DFT results

compound, case, method, remark, result
amorphous indium gallium zinc oxide with an atomic ratio of In:Ga:Zn = 3:1:2, "O atom (bonded to 1 In, 1 Ga and 2 Zn; to 2 In and 2 Zn without the defect; 2.83 Å from the defect) at interstitial H (charge -1; as a hydroxyl; nearest metals In at 2.5 Å, In at 2.6 Å, Zn at 2.6 Å, Zn at 2.7 Å and Zn at 2.7 Å)", DFT (r2SCAN), "such values missed their lab check; a learned potential made the glass; metals trap two of the electrons, and in HSE06 such forms are almost never as stable as charge +1; includes a lasting rearrangement of the glass", ¹⁷O NMR quadrupolar coupling parameter C_Q 2.16 MHz; asymmetry parameter η of the electric field gradient tensor 0.87
non-crystalline Ga-Zn oxide of metal composition Ga:Zn = 1:1, "Zn atom (bonded to 4 O; 2.78 Å from the defect) at interstitial H (charge -1; as H on metal; nearest metals Zn at 1.6 Å, Zn at 2.2 Å, Zn at 2.4 Å, Zn at 2.8 Å and Ga at 2.8 Å)", DFT (r2SCAN), such values missed their lab check; a learned potential made the glass; usually not the lowest form at this charge; includes a lasting rearrangement of the glass, C_Q(⁶⁷Zn) -17.0 MHz; asymmetry parameter η of the electric field gradient tensor 0.85